DFT results

GaInB2Sb4 in P1 was studied in MACE-MPA-0 (machine-learned potential), where its formation energy equals 0.3 eV per atom.
Within DFT (PBEsol), MnLiK2H6 in P-3m1 is found to have a formation energy of -0.2 eV per atom.
Within WC, BiBaS3 in Pm-3m is found to have a formation energy of -0.8 eV per atom.
Within LAK, Bi2Zn2O7 in C2/m (remark: doubtful: it includes the strain energy of another functional's geometry) is found to have a formation energy of -1.0 eV per atom.
GeSn3TeSe3 in Immm was studied in PET-OMAD-S (machine-learned potential), where its formation energy equals -0.3 eV per atom.
Within rVV10, ZnGeTe in P3m1 is found to have a formation energy of 0.0 eV per atom.
Within PET-OMat-S (machine-learned potential), MgK2Cl2Br2 in I4/mmm is found to have a formation energy of -1.9 eV per atom.
YbTlS2 in P63/mmc was studied in MACE-MPA-0 (machine-learned potential) (remark: doubtful: it relaxed to a cell whose proportions differ from the given one's by over 8%), where its formation energy equals -1.1 eV per atom.
Within PET-MAD-S 1.6 (machine-learned potential), Cu3Sn in I4/mmm is found to have a formation energy of 0.1 eV per atom. When Cu3Sn (phase not stated) is measured, the formation enthalpy is -8 kcal/mol, or -0.087 eV/atom (298 K).
CuTiB in R-3m was studied in r2SCAN meta-GGA, where its formation energy equals -0.4 eV per atom.
Within SOGGA, In2CuAg2Co in P3m1 is found to have a formation energy of 0.1 eV per atom.
Within LAK, La6SiPb2 in Amm2 (remark: doubtful: it includes the strain energy of another functional's geometry) is found to have a formation energy of -0.5 eV per atom.